Calculated properties

an intermediate of the gas-phase silylation Ir(acac)(CO)2 + SiHCl3 → Ir(SiCl3)(CO)2 + Hacac, singlet, whose only reacting bonds are the old Ir-O and the new Ir-Si; Hacac: acetylacetone (enol), acac: acetylacetonate / r²SCAN-D4//ωB97X-D3(BJ) (remark: not checked against measurements) / enthalpy relative to the separated reactants at 298 K -51.5 kJ/mol
reactant complex of the gas-phase ligand exchange Mo(N(CH3)2)4 + Al(CH3)2Cl → Mo(N(CH3)2)3Cl + Al(N(CH3)2)(CH3)2, multiplicity = 1 / PW6B95-D3(BJ)//ωB97X-D3(BJ) (ωB97X-V for some structures) (remark: not checked against measurements) / enthalpy relative to the separated reactants at 298 K -136.2 kJ/mol
reactant complex of the gas-phase reaction Ru(chd)(CO)2 + Si(OH)2(OSiH3)2 → RuH(OSi(OH)(OSiH3)2)(chd)(CO)2, singlet; second reactant: a molecular model of a geminal silanol; surface modeled: silica; chd: 1,3-cyclohexadiene / PBE0-D3(BJ)//ωB97X-D3(BJ) (remark: not checked against measurements) / enthalpy relative to the separated reactants at 298 K -129.8 kJ/mol
an intermediate of the gas-phase ligand exchange TaF5 + Al(CH3)2Cl → TaClF4 + Al(CH3)2F, singlet, with both the old and the new bonds / ωB97M-V//ωB97X-D3(BJ) (remark: not checked against measurements) / enthalpy relative to the separated reactants at 298 K -129.9 kJ/mol
product-side complex on the gas-phase ligand-exchange pathway from WCl6 + AlI3 to WCl5I + AlClI2, multiplicity = 1 / PW6B95-D3(BJ)//ωB97X-D3(BJ) (remark: not checked against measurements) / enthalpy relative to the separated reactants at 298 K -68.1 kJ/mol
reactant complex (RC) for the addition reaction WO2Cl2 + H2O → WO(OH)2Cl2 in the gas phase, multiplicity = 1 / PW6B95-D3(BJ)//ωB97X-D3(BJ) (remark: not checked against measurements) / enthalpy relative to the separated reactants at 298 K -37.3 kJ/mol
an intermediate of the gas-phase ligand exchange Cu(Me-amd) + SiH3N(CH3)2 → Cu(N(CH3)2) + SiH3N(C(CH3)(NCH3))(CH3), singlet, with both the old and the new bonds; Me-amd: N,N'-dimethylacetamidinate / PW6B95-D3(BJ)//ωB97X-D3(BJ) (remark: not checked against measurements) / enthalpy relative to the separated reactants at 298 K -108.4 kJ/mol
ligand-exchange intermediate for IrF6(g) + Al(CH3)3(g) → Ir(CH3)F5(g) + Al(CH3)2F(g), quartet, whose only reacting bonds are the old Ir-F and the new Al-F / ωB97M-V//ωB97X-D3(BJ) (remark: not checked against measurements; strong spin-orbit coupling is left out) / enthalpy relative to the separated reactants at 298 K -251.9 kJ/mol
the product complex of the gas-phase ligand exchange GaF3 + Al(C2H5)3 → Ga(C2H5)F2 + Al(C2H5)2F, singlet / ωB97M-V//ωB97X-D3(BJ) (remark: not checked against measurements) / enthalpy relative to the separated reactants at 298 K -327.2 kJ/mol
reactant complex of the gas-phase abstraction Ir(MeCp)(chd) + OH → Ir(cyclo[CH2CHCHCHCHCH])(MeCp) + H2O, doublet; chd: 1,3-cyclohexadiene / PBE0-D3(BJ)//ωB97X-D3(BJ) (remark: not checked against measurements) / enthalpy relative to the separated reactants at 298 K -126.9 kJ/mol
the reactant complex of the gas-phase abstraction Ir(EtCp)(chd) + OH → Ir(cyclo[C(CH2CH2)CHCHCHCH])(chd) + H2O, doublet; chd: 1,3-cyclohexadiene / PW6B95-D3(BJ)//ωB97X-D3(BJ) (remark: not checked against measurements) / enthalpy relative to the separated reactants at 298 K -63.2 kJ/mol
reactant-side complex (gas-phase insertion, MoO2Cl2 + SiCl2 → MoO2(SiCl3)Cl), multiplicity = 1 / r²SCAN-D4//ωB97X-D3(BJ) (remark: not checked against measurements) / enthalpy relative to the separated reactants at 298 K -53.1 kJ/mol
the reactant complex of the gas-phase reaction Hf(N(CH3)2)3Cp + HOSiH2OSiH2OH → Hf(OSiH2OSiH2OH)(N(CH3)2)2Cp + HN(CH3)2, singlet; second reactant: a molecular model of a pair of neighbouring silanols; surface modeled: silica / ωB97M-V//ωB97X-D3(BJ) (remark: not checked against measurements) / enthalpy relative to the separated reactants at 298 K -59.4 kJ/mol
exit-channel complex of the gas-phase WF6 + Si(NH2)4 → W(NH2)F5 + SiF(NH2)3 reaction, singlet; second reactant: a molecular model of an amino group; surface modeled: silicon nitride / PW6B95-D3(BJ)//ωB97X-D3(BJ) (remark: not checked against measurements) / enthalpy relative to the separated reactants at 298 K -87.6 kJ/mol
exit-channel complex of the gas-phase SiCl3(CH2CH2CH3) + Si(O)(OSiH3)3 → SiCl3(CH2CHCH3) + Si(OH)(OSiH3)3 reaction, doublet; second reactant: a molecular model of a non-bridging oxygen, which is an Si-O radical; surface modeled: silica / ωB97M-V//ωB97X-D3(BJ) (remark: not checked against measurements) / enthalpy relative to the separated reactants at 298 K -131.9 kJ/mol
reactant complex of the gas-phase oxygen transfer Ru(PhEt) + N2O → RuO(PhEt) + N2, triplet; PhEt: ethylbenzene / PBE0-D3(BJ)//ωB97X-D3(BJ) (ωB97X-V for some structures) (remark: not checked against measurements) / enthalpy relative to the separated reactants at 298 K -72.2 kJ/mol
encounter complex for gas-phase conversion of NbI5 and AlH(CH3)2 into NbHI4 and Al(CH3)2I by ligand exchange, multiplicity = 1 / ωB97M-V//ωB97X-D3(BJ) (remark: not checked against measurements) / enthalpy relative to the separated reactants at 298 K -32.9 kJ/mol
exit-channel complex of the gas-phase MoO2Br2 + Si(OSiH3)3 → MoOBr2 + Si(O)(OSiH3)3 reaction, doublet; second reactant: a molecular model of an E′ centre, which is a threefold Si with an unpaired electron; surface modeled: silica / PW6B95-D3(BJ)//ωB97X-D3(BJ) (remark: not checked against measurements) / enthalpy relative to the separated reactants at 298 K -332.0 kJ/mol
pre-abstraction complex for GeCl2 + SiH3 → GeCl + SiH3Cl (gas phase), multiplicity: doublet / ωB97M-V//ωB97X-D3(BJ) (remark: not checked against measurements) / enthalpy relative to the separated reactants at 298 K -112.7 kJ/mol
the reactant complex of the gas-phase reaction CoCp(CO) + Si(OH)2(OSiH3)2 → CoH(OSi(OH)(OSiH3)2)Cp(CO), triplet; second reactant: a molecular model of a geminal silanol; surface modeled: silica / r²SCAN-D4//ωB97X-D3(BJ) (remark: not checked against measurements) / enthalpy relative to the separated reactants at 298 K -41.5 kJ/mol
reactant-complex minimum on the gas-phase potential energy surface for the oxidative addition RhCl(CO)2 + SiH2Cl2 → Rh(SiH2Cl)Cl2(CO)2, multiplicity = 1 / PBE0-D3(BJ)//ωB97X-D3(BJ) (remark: not checked against measurements) / enthalpy relative to the separated reactants at 298 K -78.0 kJ/mol
reactant complex of the gas-phase protolysis MoOF4 + HN(CH3)2 → MoO(N(CH3)2)F3 + HF, multiplicity = 1 / PBE0-D3(BJ)//ωB97X-D3(BJ) (remark: not checked against measurements) / enthalpy relative to the separated reactants at 298 K -102.4 kJ/mol
reactant complex of the gas-phase abstraction Ni(tmeda)Cl2 + CH3 → Ni(tmeda)Cl + CH3Cl, doublet; tmeda: tetramethylethylenediamine / ωB97M-V//ωB97X-D3(BJ) (remark: not checked against measurements; spin-contaminated) / enthalpy relative to the separated reactants at 298 K -54.2 kJ/mol
the product complex of the gas-phase ligand exchange RhCl3 + AlH3 → RhHCl2 + AlH2Cl, singlet / ωB97M-V//ωB97X-D3(BJ) (remark: not checked against measurements; a ground state's spin is unsure) / enthalpy relative to the separated reactants at 298 K -462.8 kJ/mol
encounter complex for gas-phase conversion of RuF5 and BH3 into RuHF4 and BH2F by ligand exchange, total spin 3/2 / PW6B95-D3(BJ)//ωB97X-D3(BJ) (remark: not checked against measurements) / enthalpy relative to the separated reactants at 298 K -75.9 kJ/mol
reactant complex of the gas-phase oxygen transfer MoCl4 + N2O → MoOCl4 + N2, total spin 1 / PBE0-D3(BJ)//ωB97X-D3(BJ) (remark: not checked against measurements) / enthalpy relative to the separated reactants at 298 K -11.4 kJ/mol
the reactant complex of the gas-phase protolysis TaF5 + HCOOH → Ta(HCOO)F4 + HF, singlet / r²SCAN-D4//ωB97X-D3(BJ) (remark: not checked against measurements) / enthalpy relative to the separated reactants at 298 K -111.1 kJ/mol
product-side complex on the gas-phase ligand-exchange pathway from MoO2I2 + AlH3 to MoH(O)2I + AlH2I, multiplicity = 1 / PW6B95-D3(BJ)//ωB97X-D3(BJ) (remark: not checked against measurements) / enthalpy relative to the separated reactants at 298 K -158.2 kJ/mol
pre-abstraction complex for NbBr5 + CH3 → NbBr4 + CH3Br (gas phase), multiplicity: doublet / PW6B95-D3(BJ)//ωB97X-D3(BJ) (remark: not checked against measurements) / enthalpy relative to the separated reactants at 298 K -27.6 kJ/mol
reactant complex (RC) of the silylation Ni(CH2CHCH2)2(g) + Si2H6(g) → Ni(CH2CHCH2)(SiH3)(g) + SiH3CH2CHCH2(g), multiplicity = 1 / PW6B95-D3(BJ)//ωB97X-D3(BJ) (remark: not checked against measurements) / enthalpy relative to the separated reactants at 298 K -2.5 kJ/mol
product complex of the gas-phase oxygen transfer RhCp + N2O → RhOCp + N2, total spin 1 / PW6B95-D3(BJ)//ωB97X-D3(BJ) (remark: not checked against measurements) / enthalpy relative to the separated reactants at 298 K -224.0 kJ/mol
encounter complex for gas-phase conversion of Al(CH3)2Cl and AlH3 into AlH(CH3)Cl and AlH2(CH3) by ligand exchange, multiplicity = 1 / PBE0-D3(BJ)//ωB97X-D3(BJ) (remark: not checked against measurements) / enthalpy relative to the separated reactants at 298 K -139.0 kJ/mol